When C₃GeHf₂ in P3m1 is calculated with r²SCAN, the heat of formation is -0.14 eV atom⁻¹.
When ordered Rb₁.₅K₀.₅Se in P4̄m2 is calculated with WC, the heat of formation is -1.07 eV atom⁻¹.
We ran PET-OMat-S (machine-learned potential) on Ca3W2N6 in I4/mmm and found that its heat of formation is -0.98 eV atom⁻¹.
When AuCu2VSe4 in P-42m is calculated with LDA (remark: doubtful: it includes the strain energy of another functional's geometry), the heat of formation is -0.35 eV atom⁻¹.
We ran LDA on BLiS₄Si in I4̄ and found that its heat of formation is -0.85 eV atom⁻¹.
We ran PBEsol on BaLa₂Te₅Zn in I4/mcm and found that its heat of formation is -1.35 eV atom⁻¹.
When HgMgPbSnTe₄ in P2/m is calculated with r²SCAN, the heat of formation is -0.41 eV atom⁻¹.
We ran LDA on BaGe₂Mg₄Si in P4/mmm and found that its heat of formation is -0.42 eV atom⁻¹.
We ran r²SCAN on InO₈Rh₂ScZn₂ in C2/m and found that its heat of formation is -1.81 eV atom⁻¹.
When GeNi₄Y in Cmmm is calculated with OFR2, the heat of formation is -0.51 eV atom⁻¹.
When Cl₆InSb in P312 is calculated with rVV10, the heat of formation is -1.15 eV atom⁻¹.
When AlAuS₂ in R3̄m is calculated with PBEsol, the heat of formation is -0.74 eV atom⁻¹.
When BrCl₅GeRbTl in Imm2 is calculated with LAK (remark: doubtful: it includes the strain energy of another functional's geometry), the heat of formation is -1.41 eV atom⁻¹.
When ordered TiVGe₀.₅Si₀.₅ in P4mm is calculated with LAK (remark: doubtful: it includes the strain energy of another functional's geometry), the heat of formation is -0.62 eV atom⁻¹.
We ran vdW-DF-cx on Ca2IrAgC in P4/mmm and found that its heat of formation is -0.29 eV atom⁻¹.
We ran r²SCAN on BaHfNa₂SSe₃ in Cm and found that its heat of formation is -1.70 eV atom⁻¹.
We ran PET-OMAD-S (machine-learned potential) on Ca₂LiNTe in P4/mmm and found that its heat of formation is -1.17 eV atom⁻¹.
We ran mBEEF on AsBaSb in P2₁/m and found that its heat of formation is -0.90 eV atom⁻¹.
When BaLi₂O₄Sn in I4̄2m is calculated with r²SCAN+D3(BJ), the heat of formation is -2.26 eV atom⁻¹.
We ran HSE06 on Nb₅Ru₃ in P4/mmm (remark: doubtful: it includes the strain energy of another functional's geometry) and found that its heat of formation is -0.29 eV atom⁻¹.
We ran PBEsol on FeO₆Sr₂Ta in Fm3̄m (remark: not the ground state) and found that its heat of formation is -2.66 eV atom⁻¹.
When Ga₃InNSb₃ in P3m1 is calculated with revTPSS (remark: doubtful: it includes the strain energy of another functional's geometry), the heat of formation is 0.23 eV atom⁻¹.
When AlCaIr₂Zr in I4̄m2 is calculated with WC, the heat of formation is -0.70 eV atom⁻¹.
When N₃NbTiZr in P3̄m1 is calculated with r²SCAN, the heat of formation is -1.64 eV atom⁻¹.
We ran r²SCAN on CdInPTe in R3m and found that its heat of formation is -0.39 eV atom⁻¹.
When thortveitite-type Sc2Ge2O7 in C2/m is calculated with HSE06, the heat of formation is -2.72 eV atom⁻¹.
When MnFe7 in Fm-3m is calculated with HSE06, the heat of formation is 0.08 eV atom⁻¹.
We ran SCAN on AlGa₂N₂P in P3m1 (remark: doubtful: it includes the strain energy of another functional's geometry) and found that its heat of formation is -0.48 eV atom⁻¹.
When Ba2Ag8ZnHg in P-6m2 is calculated with r²SCAN, the heat of formation is -0.19 eV atom⁻¹.
When CuRhScZn in F4̄3m is calculated with optB88-vdW, the heat of formation is -0.51 eV atom⁻¹.
We ran BLYP on LuMo2Si2 in I4/mmm (remark: doubtful: it includes the strain energy of another functional's geometry) and found that its heat of formation is -0.28 eV atom⁻¹.
We ran PET-MAD-S 1.6 (machine-learned potential) on BaClSbSr in R3m and found that its heat of formation is -1.88 eV atom⁻¹.